Computed values

GGA-PBEsol gives a neutral Zr-on-In antisite (site 1 of 2) in Zr3In (P63/mmc) (32-atom cell) (remark: doubtful: the average over energy may be far from the value at the Fermi level itself, and can even change the other way) an average DOS within approximately ±0.4 eV of the Fermi level of 1.001 states/eV per atom.
MACE-MPA-0 (machine-learned potential) gives the (1 1 0) facet of CoNi2Sn4 (C2/m) (7.6 Å thin film) an E_surf of 1.08 J/m².
GGA-PBEsol predicts that Hf2VCN2 (P3m1) has a K0 of 268 GPa.
r²SCAN predicts that Se substituting for P (site 3 of 4) in In5AlP4As2 (Pm) (1 in 16) has a lattice constant a of 5.933 Å, a lattice parameter b of 4.185 Å, a unit cell dimension c of 12.53 Å, a doped-site bond distance d_avg, averaged over the 4 nearest neighbours of 2.724 Å and a lattice volume change on a per-atom basis of 1.126 %.
PBEsol+DMFT predicts that the (0 0 1) facet of TlFeBr3 (Pnma) (15.1 Å thin film) has a largest long-lived d-shell local moment in the paramagnetic state of 3.883 Bohr magnetons and a maximum instantaneous local moment of a d shell of 3.899 Bohr magnetons.
r²SCAN predicts that the (010) surface of InGaBP3 (Cm) (9.1 Å film) has an E_vac − E_VBM of 5.46 eV.
WC gives the (0 1 0) facet of Sn2Te5 (C2/m) (10.7 Å thin film) an electron affinity of 4.10 eV.
MACE-MPA-0 (machine-learned potential) predicts that SrLiBiTe3 (P21/m) has a volume of 33.6 Å^3/atom.
GGA-PBEsol predicts that a neutral tin vacancy defect (Vac_Sn) (site 3 of 5) in ordered Sn0.3125Ge0.3125Si0.375 (P1) (pure-element reservoirs, 32-atom supercell) (remark: doubtful) has a formation energy E_f of 1.24 eV.
PET-OMAD-S (machine-learned potential) predicts that a neutral palladium-on-tellurium antisite defect (Pd_Te) (site 1 of 5) in Zr2Pd3Te10 (P-1) (pure-element reservoirs, 30-atom supercell) (remark: doubtful: it includes the strain energy of another functional's geometry) has a formation energy E_f of 1.01 eV.
rSCAN predicts that an iron substitutional on magnesium (Fe_Mg) in Mg2GeO4 (Fd-3m) (1 in every 16 substituted) has a net spin magnetization integrated over the cell of 4 Bohr magnetons and a largest atomic spin magnetic moment of 3.618 Bohr magnetons.
r2SCAN+SOC predicts that GeSi3C (Cm) has an average DOS within approximately ±0.4 eV of the Fermi level of 0.087 states/eV per atom.
AM05 gives a hafnium substitutional on yttrium (Hf_Y) in NaYPO4F (C2/m) (1 in every 4 substituted) (remark: doubtful: differences from other cells or methods may come from unequal k-meshes, smearings or other settings) a largest atomic spin magnetic moment of 0.699 Bohr magnetons.
GGA-PBEsol gives a neutral Pd vacancy (site 2 of 4) in Y2ZrPd9 (P4/mmm) (24-atom cell) an average DOS within approximately ±0.4 eV of the Fermi level of 0.362 states/eV per atom.
SevenNet-0 (machine-learned potential) predicts that the (11-20) facet of ordered Mg2PtIn0.5Al0.5 (P-6m2) (11.2 Å thin film) has an E_surf of 0.78 J/m².
r²SCAN gives the (1 0 0) facet of UOSe (P4/nmm) (5.7 Å thin film) (remark: doubtful: it includes the strain energy of another functional's geometry) an E_surf of 0.83 J/m².
HSE06 gives NaSbSe2 (C2/m) a lattice constant a of 7.104 Å, a lattice parameter b of 4.101 Å, a unit cell dimension c of 7.430 Å, a volumetric mass density of 4.899 g/cm³, an average nearest-neighbour interatomic distance of 2.912 Å and a mean nearest-neighbour (NN) distance of selenium for a coordination number of 6 of 2.953 Å. In the lab, NaSbSe2 (β, NaCl type, high-temperature modification, Fm-3m) shows a density of 4.73 g/cm³ (X-ray density).
r²SCAN predicts that the (001) surface of LuPtAl (Pnma) (11.5 Å film) has an average nearest-neighbour interatomic distance of 2.618 Å, a slab thickness between the outermost nuclei of 10.24 Å and a shortest interatomic distance d_min of 2.529 Å.
LDA gives a sheet of HfTe2 (R-3m) (3 layers) an average DOS within approximately ±0.2 eV of the Fermi level of 0.261 states/eV per atom.
HSE06 predicts that a neutral Ga-on-P antisite (site 2 of 2) in GaAl6P4As3 (Imm2) (28-atom cell) (remark: doubtful: the moment doesn't fit the electron count, so bands are partly filled on this k-mesh) has a calculated widest band gap in the vicinity of the Fermi level of 0.219 eV, a calculated electronic gap between occupied and empty levels of 0.000 eV, a net spin magnetization integrated over the cell of 1.5 Bohr magnetons and a largest atomic spin magnetic moment of 0.271 Bohr magnetons.
r²SCAN gives a neutral magnesium vacancy defect (Vac_Mg) (next to 4 Mg and 12 Zn) in Mg3AgZn8 (P3m1) (supercell size: 36 atoms) an average DOS within approximately ±0.4 eV of the Fermi level of 0.240 states/eV per atom.
r²SCAN gives a zinc substitutional on silver (Zn_Ag) in Ag2GaAl4 (R-3m) (1 in every 8 substituted) a lattice constant a of 2.929 Å, a unit cell dimension c of 46.24 Å, a doped-site bond distance d_avg, averaged over the 12 nearest neighbours of 2.844 Å and a lattice volume change on a per-atom basis of -0.451 %.
MACE-MPA-0 (machine-learned potential) gives Co3Cu (P3m1) a G_VRH of 79.59 GPa, an aggregate Young's modulus Y (VRH) of 207.9 GPa, a second-order elastic constant C11 of 300.4 GPa, a second-order elastic constant C12 of 144.6 GPa, a second-order elastic constant C13 of 94.50 GPa and a second-order elastic constant C33 of 338.5 GPa.
HSEsol predicts that SrCaSn (F-43m) has a CBM effective mass of 0.43 m_e.
LDA gives neutral copper in an interstitial position (Cu_i) in RbSbO2 (C2/c) (supercell size: 32 atoms) a net spin magnetization integrated over the cell of 1 Bohr magnetons and a largest atomic spin magnetic moment of 0.379 Bohr magnetons.
GGA-PBEsol gives the (10-11) facet of Pd2AgSn4 (R-3m) (11.2 Å thin film) an average DOS within approximately ±0.2 eV of the Fermi level of 0.345 states/eV per atom.
r²SCAN predicts that MnCo5Ni4 (Pmmm) (remark: doubtful) has a K0 of 195 GPa.
PET-OMat-S (machine-learned potential) predicts that K2PdH3Br (Amm2) has a volume of 20.1 Å^3/atom.
PET-MAD-S 1.6 (machine-learned potential) gives the (0 0 1) facet of Ba2SrS3 (Immm) (13.2 Å thin film) an E_surf of 0.72 J/m².
r²SCAN predicts that CoPS (Pca21) (remark: without LO-TO splitting) has a highest optical phonon frequency at Γ of 486 cm^-1.
HSEsol gives a (11-20) surface slab of Sc2InS (slab thickness of about 9 Å, indexed in the ordered cell, S atoms nearest the surface replaced with Se) a calculated band gap of 0.00 eV.
GGA-PBEsol predicts that La2Rh2Au (P2/m) has a volume of 22.1 Å^3/atom.